Calculated properties

r2SCAN gives a neutral Al vacancy (next to 3 P and 1 Sb) in Al3PAsSb in P3m1 (24-atom cell) (remark: doubtful: the moment doesn't fit the electron count, so bands are partly filled on this k-mesh) a total spin moment per cell of 1.443 Bohr magnetons and a maximum atom-resolved spin moment of 0.261 Bohr magnetons.

r2SCAN predicts that Hg(Na) in Na₂Be₂O₃ in P2₁/c (1 of 8 replaced) has a total spin moment per cell of 1 Bohr magnetons and a maximum atom-resolved spin moment of 0.164 Bohr magnetons.

PW91 predicts that a neutral Sn vacancy in SiSn in F-43m (32-atom cell) has a total spin moment per cell of 0.004 Bohr magnetons and a maximum atom-resolved spin moment of 0.000 Bohr magnetons.

r2SCAN gives Cd(Te)[0] (site 1 of 5) in Mg₃Cd₃SeTe₅ in P3m1 (36-atom supercell) (remark: doubtful: the moment doesn't fit the electron count, so bands are partly filled on this k-mesh) a total spin moment per cell of 1.334 Bohr magnetons and a maximum atom-resolved spin moment of 0.106 Bohr magnetons.